hexagonal francium zinc arsenide (FrZnAs) [P-6m2], substitutional Ga on the Zn site, 1 in 12; r²SCAN; lattice constant a: 4.260 Å; lattice constant c: 6.105 Å; mean distance from the doped site to its 3 nearest neighbours: 2.457 Å; change in volume per atom: 0.789 %